DFT results

C2 Mo1 V1 (space group P4/mmm) (at the lattice parameters of VNbC2) was studied in PET-MAD-S 1.6 (machine-learned potential), where its G_Hill equals 123.4 GPa, its Hill Young's modulus EH equals 313.6 GPa, its C11 equals 363.6 GPa, its C12 equals 190.1 GPa, its C13 equals 119.1 GPa and its C33 equals 474.5 GPa.